Calculated properties

- La8P3NS3 (R-3m), tellurium-for-phosphorus substitution (Te_{P}), 1 in 6: r²SCAN DOS near EF (about ±0.4 eV) 0.609 states/eV per atom
- ordered HgS0.25Se0.75 (Pmn2_1), chlorine-for-selenium substitution (Cl_{Se}) (site 1 of 2), 1 in 12: SG4 substitutional energy -0.1 eV
- Sr2AgZn (Pm): GGA-PBEsol lattice constant a 4.483 Å, cell length b 4.566 Å, c 6.313 Å, ρ_calc 4.789 g/cc, average nearest-neighbor distance ⟨dNN⟩ 2.994 Å, average distance d_avg from Sr to the 7 nearest atoms 3.347 Å
- Ti2CuH2 (I4/mmm), (100) surface, 9.3 Å film: OFR2 electron work function 3.8 eV
- ordered Cd0.4Hg0.2Zn0.4S (Cm): r²SCAN conduction-band effective mass 0.15 m_e
- (11-20)-oriented Ni2AgAl3 surface (P3m1), 4.2 Å film: HSE (remark: doubtful: it includes the strain energy of another functional's geometry) surface energy per unit area 1.4 J/m²
- (110)-oriented In2SnBr2I2 surface (C2/m), 12.4 Å film: r²SCAN+rVV10+SOC (remark: doubtful: it includes the strain energy of another functional's geometry) surface energy per unit area 0.2 J/m²
- AuSn (Pnma): HSE DOS near EF (about ±0.4 eV) 0.355 states/eV per atom